DFT results

Formula & System & Method & Result \\
\hline
ScSbSeTe2 & isolated sheet, in-plane ε_xx = ε_yy = +2.4% & DFT-PBE & E(ε) − E(0) 7.872 meV/atom; mean in-plane 2D stress (positive = tensile) 1.721 N/m \\
VWS4 & isolated sheet, in-plane ε_xx = ε_yy = +1.5% & DFT-PBEsol & electron work function 5.92 eV \\